Simulation summary

r2SCAN predicts that an O atom (bonded to 4 Zn; 3.06 Å from the defect) at an O vacancy (charge 0; the missing O was bonded to 2 In and 2 Zn; nearest metals Zn at 1.4 Å, In at 1.8 Å, Zn at 1.9 Å, In at 2.5 Å and In at 3.5 Å) in amorphous In-Ga-Zn-O (In:Ga:Zn = 2:1:3) (remark: not checked against measurements; a learned potential made the glass; with the core hole its sign may differ) has an O 1s binding energy shift in the initial-state approximation, relative to the O mean in the pristine film of 0.05 eV and an O 1s binding energy shift in the initial-state approximation, relative to the same atom without the defect of -0.01 eV.
rev-vdW-DF2 predicts that an ordered monolayer of the thiol C12H23F3S (R-SH → RS* + H*, R = 12,12,12-trifluorododecyl, H* on a surface anion) on clean wz-ZnO(10-10) surface (Γ = 2.98 molecules nm⁻², 1/cell) has a number of tail bonds in the gauche conformation of 0 per cell, a ⟨N_bonds⟩ (molecule–surface) of 2 per molecule and a mean d(S_mol–Zn_surf) of 2.42 Å.
optB86b-vdW on r²SCAN geometries gives Au diffusing by the vacancy mechanism in orthorhombic rhodium silicide (Pnma) (Si-substitutional, in a pair with V_Si, axes chosen so that c > a > b) (remark: not checked against measurements) an impurity–vacancy binding energy (positive if attractive) of 0.52 eV.
RPBE//r²SCAN+rVV10 gives the etch step CF3I(g) → CF3 (on 1 In) + I (on 1 As) (CF3I breaking its C-I bond) on bare InAs(110) (1.57 nm² cell) (remark: not checked against measurements) an activation energy from the adsorbed state of 0.98 eV, an E_TS − E_separated reactants of 1.00 eV and a reverse barrier of 0.89 eV.
r²SCAN on HSE06 geometries gives a Hg_Si center in β-silicon nitride (charge -3, spin 1/2, about Cs symmetry, nucleus: N with 3 Si at 1.72 to 1.77 Å, 3.09 Å from the atom with the most spin, mean of 2 alike) (remark: this charge is never the stable one; in a test radical the isotropic part was over 25% off the all-electron value) an isotropic ¹⁴N hfcc of 2.93 MHz and a ¹⁴N dipolar HFCC A_dip (A∥ = A_iso + 2A_dip) of 0.93 MHz.
RPBE//r²SCAN+rVV10 predicts that formerly bare ZrN(100) after exchanging 2.4 N per nm² for O at 2 O per N (cell area 0.84 nm²) (remark: a rebuilt layer, which a real surface needn't reach) has a Φ of 3.05 eV and a shift in work function (ΔΦ) caused by the surface modification of 0.92 eV.
r²SCAN on r²SCAN+rVV10 geometries gives a C atom (in CH3Zn; bonded to 3 H and Zn) of reacted ZnMe2 (split into CH3Zn (on Ge) and CH3 (on Si)) on Si0.5Ge0.5(100)-(2×1), with one H on each dimer atom (coverage 0.82 per nm²) (remark: one random arrangement of the alloy; other products may be lower) a ground-state Bader charge of C of -0.36 e.
rev-vdW-DF2 predicts that atomic fluorine incorporated interstitially just below the Al-terminated (100) facet of RuAl (adsorbate density 5.6 F nm⁻² (4/cell), lowest-energy position of the weakest-bound atom for depths from 2.15 to 4.3 Å, remaining adsorbates on the surface) (remark: this method missed its lab check on pure metals; reference state: has an imaginary mode, so a lower structure may lie near) has a ΔE relative to on-surface F of 4.96 eV.
r²SCAN+rVV10 predicts that the etch step *IrF5 + *F → IrF6(g) (the Ir is an adatom, and takes F from the terrace) on Ir(111) with 8.8 F per nm² on its terrace (1.02 nm² cell) (remark: not checked against measurements; the path was followed in a higher electronic state) has a ΔE_rxn (to adsorbed products) of 0.74 eV.
RPBE on rescaled r²SCAN geometries predicts that a pair of substitutional tungsten (replacing molybdenum) and interstitial hydrogen atoms in cubic molybdenum (Im-3m) (supercell of 108 sites, pair distance 2.88 Å, 2 shared host neighbours, H with 4 neighbouring Mo) (remark: not checked against measurements) has an E_b (positive if bound) of -0.014 eV.
HSE06 predicts that V_C near the interface of SiO2 on the 4H polytype of SiC, (1-100) face (5.6 Å past interface 2 into 4H-SiC, position bonded to 4 silicon atoms) (remark: one site in one model) has an integrated spin density in charge state +1 of 1 Bohr magnetons, a d(Si–Si), shortest across the vacancy in the +1 charge state of 3.01 Å and a largest atomic Hirshfeld spin population, on Si, charge state +1 of 0.20 Bohr magnetons.
ωB97M-V/SMD//B3LYP-D4 gives the aqueous reaction H2O + H16GeO2Si9 (SMILES O[Si]1(O)[SiH]2[SiH2][SiH]3[SiH2][SiH]([SiH2]2)[SiH2][GeH]1[SiH2]3) → H18GeO3Si9 (SMILES O[Si](O)(O)[SiH]1[SiH2][SiH]2[SiH2][GeH2][SiH2][SiH]([SiH2]2)[SiH2]1) (undissociated solutes at 1 mol L⁻¹ in pure water, no explicit solvent molecules) (remark: checked against only a few measurements) a ΔG of reaction (25 °C) of -60.1 kJ/mol and an electronic reaction energy ΔE of -86.3 kJ/mol.